Computed values

crystal  space group  system  functional  remark  highest-frequency Γ mode without LO–TO splitting [1/cm]
Mo3 Ti1  P4/mmm, #123  -  PET-MAD-S 1.6 (machine-learned potential)  without LO-TO splitting  267
half-Heusler ScPdSb  F-43m, #216  under an applied pressure of 6 GPa  DFT (PBEsol)  without LO-TO splitting  240
ordered Ga0.5Al0.5N  P4/mmm, #123  -  DFT (r2SCAN)  without LO-TO splitting  675
ordered Mg0.5Zn0.5O  R-3m, #166  -1.6% uniaxial deformation along [1-100]  rigid-ion Morse (force field)  without LO-TO splitting  712
Ru2CuAl  Pmm2  -  DFT (r2SCAN)  without LO-TO splitting  350
As2 Ca1 Cd2  P-3m1, #164  -  DFT (PBEsol)  without LO-TO splitting  186
rock-salt SnAs  Fm-3m  at 1.5 GPa  PET-MAD-S 1.6 (machine-learned potential)  without LO-TO splitting  62
Ag1 Al5 Ta2  P4/mmm, #123  -  DFT (PBEsol)  without LO-TO splitting  321
HfTa2CN2  P3m1  -  DFT (PBEsol)  without LO-TO splitting  652
Cu2 Ge1 Mg1  Fm-3m, #225  -  DFT (PBEsol)  without LO-TO splitting  270
ordered Ta0.5Nb0.5Ru  P4/mmm, #123  -  DFT (r2SCAN)  without LO-TO splitting  210
TaNbC2  R-3m  -  PET-OMAD-S (machine-learned potential)  without LO-TO splitting  679